α-quartz O₂Si, C_Si-F_O pair, lowest-energy configuration for each charge state
functional: HSE06
remark: the supercell may bias an open shell's anisotropy; not checked against measurements
lowest principal elastic dipole moment at charge 0 (positive sign: defect expands the lattice): -5.9 eV
P2 (q = 0), elastic dipole tensor eigenvalue with P1 ≤ P2 ≤ P3 (positive for expansion): -4.5 eV
highest principal component of the elastic dipole tensor, P_max (charge state 0, positive for expansion of the host): 8.1 eV

a-InGaZnO₄ at a low density of 5.24 g/cm³, Zn atom (bonded to 4 O at 1.89 to 2.10 Å), pristine, quenched model 1
functional: HSE06 on r2SCAN geometries
remark: such values missed their lab check; a learned potential made the glass
⁶⁷Zn quadrupolar coupling constant C_Q: -27.1 MHz

amorphous Si3N4, reaction Si-N + H2S → Si-SH + H-N of one molecule with one Si-N bond, at one 1.82 Å bond picked for a low transition state, with the attacked Si bonded to 4 N, and the leaving N to 3 Si at angles of 90° and 134° to the bond
functional: r2SCAN on r2SCAN+rVV10 geometries
remark: not checked against measurements; a learned potential made the glass; other bonds change too; the molecule is no longer intact at the start
energy of the pre-reaction complex relative to the gas-phase molecule and the bare glass: 3.31 eV

bare W(110), ordered monolayer of the thiol C11H22S (R-SH → RS* + ½ H2, R = undec-10-enyl), 4.04 molecules per nm², 2 per cell
functional: optB88-vdW on rev-vdW-DF2 geometries
remark: not checked against measurements; noisy by about 0.05 eV
work function of the unfunctionalized surface: 5.07 eV

Bi₈I₃Pt₅ [No. 12], r2SCAN-optimized geometry with lattice parameters b < c < a
functional: PBEsol + Boltzmann transport with a constant mean free path
remark: the same calculation in r2SCAN missed its lab check; without dispersion, so weakly bound layers or chains may lie too far apart; so anisotropic that a polycrystal's value can lie far from the mean
apparent carrier concentration from the magnitude of the mean Hall coefficient at 295 K: 0.330 ×10²² cm⁻³
Hall mobility at 295 K normalized to a 1 nm mean free path: 3.80 cm² V⁻¹ s⁻¹

H-covered diamond(001)-2×1, neutral N atom on C's site, 1.01 nm² supercell
functional: rev-vdW-DF2//r2SCAN+rVV10
remark: r2SCAN+rVV10 missed its lab check; a carrier lies partly on the slab's underside; its electronic state is in doubt
segregation energy from the ninth to the top atomic layer, negative if favourable: -0.64 eV
ΔE_seg (L9 → L4, sub-dimer-row site), <0 favourable: -0.22 eV
sixth-layer segregation energy, referenced to the ninth layer, negative if favourable: 0.13 eV

Rh [No. 225], Cu_Rh center
functional: PBEsol + defect scattering theory
residual resistivity increase per at.% of defects, dilute limit: 2.52 μΩ cm per at.%

reaction PH₂(NCO)(g) + e⁻ → PH₂⁺(g) + NCO(g) + 2e⁻
functional: CCSD(T)//ωB97X-D3(BJ)
remark: not checked against measurements
thermochemical reaction threshold ΔE(0 K): 13.33 eV